Computed values

beta-Si₃N₄ in P6₃/m, vanadium substitutional on silicon, -1 charge state, spin-1, near-Cs symmetry by r2SCAN on HSE06 geometries -> summed spin population Σρ(N) 0.15 electrons, summed spin population Σρ(Si) 0.07 electrons, summed spin population Σρ(V) 1.78 electrons